[LAK with a full core hole on r2SCAN geometries] reduced-density amorphous InGaZnO4 (ρ = 5.24 g cm⁻³), O atom (neighbours Ga at 1.89 Å (which has 4 O), Ga at 1.91 Å (5 O), Zn at 2.04 Å (4 O), In at 2.42 Å (5 O)), defect-free, quenched sample 2, 1 eV broadening, energy scale calibrated to ZnO's measured peak (remark: such values missed their lab check; a learned potential made the glass): onset of the O K-edge absorption (where the cross-section reaches 0.25 Mb) = 532.75 eV, centroid of the O K-edge absorption (over 528 to 548 eV) = 538.40 eV, peak energy of the O K-edge absorption (1st of 2 peaks) = 534.6 eV, peak energy of the O K-edge absorption (2nd of 2 peaks) = 541.8 eV